DFT results

Q: What does Boltzmann equation in r2SCAN give for VZn2N3 [Cmc2_1, No. 36]?
A: The fractional contribution of intermode tunnelling to κph at room temperature from the phonon Boltzmann equation in r2SCAN is 0.67 %, the r2SCAN Boltzmann-transport lattice thermal conductivity anisotropy (highest/lowest direction) at room temperature is 1.06, the r2SCAN BTE phonon thermal conductivity κph in the direction of poorest heat conduction at room temperature is 26.98 W m⁻¹ K⁻¹, the mean ratio of phonon line width to phonon frequency at room temperature (DFT-BTE, r2SCAN) is 1.28 % and the Tr(κL)/3 (r2SCAN, T = 300 K) is 27.6 W m⁻¹ K⁻¹.

Q: What does Boltzmann equation in r2SCAN give for AlLa2Te [Cmcm, No. 63]?
A: The fractional contribution of intermode tunnelling to κph at room temperature from the phonon Boltzmann equation in r2SCAN is 1.40 % and the mode-averaged phonon linewidth normalized by frequency at room temperature with the r2SCAN meta-GGA is 1.0 %.

Task: estimate the Boltzmann equation in r2SCAN+rVV10 result for stannite-type copper magnesium tin sulfide.
Answer: fractional contribution of intermode tunnelling to κph at room temperature from the phonon Boltzmann equation in r2SCAN 2.19 %, r2SCAN Boltzmann-transport lattice thermal conductivity anisotropy (highest/lowest direction) at room temperature 1.14, r2SCAN BTE phonon thermal conductivity κph in the direction of poorest heat conduction at room temperature 5.84 W m⁻¹ K⁻¹, mean ratio of phonon line width to phonon frequency at room temperature (DFT-BTE, r2SCAN) 3.06 % and directionally averaged lattice thermal conductivity κL at room temperature from the r2SCAN phonon BTE 6.38 W m⁻¹ K⁻¹

Q: What does Boltzmann equation in r2SCAN give for Zr3SnO8 [P-43m]?
A: The fractional contribution of intermode tunnelling to κph at room temperature from the phonon Boltzmann equation in r2SCAN is 16.39 %, the r2SCAN Boltzmann-transport lattice thermal conductivity anisotropy (highest/lowest direction) at room temperature is 1.00, the r2SCAN BTE phonon thermal conductivity κph in the direction of poorest heat conduction at room temperature is 4.09 W m⁻¹ K⁻¹, the mean ratio of phonon line width to phonon frequency at room temperature (DFT-BTE, r2SCAN) is 3.53 %, the directionally averaged lattice thermal conductivity κL at room temperature from the r2SCAN phonon BTE is 4.09 W m⁻¹ K⁻¹ and the r²SCAN κl,avg at room temperature and grain size d = 20 nm is 2.99 W m⁻¹ K⁻¹.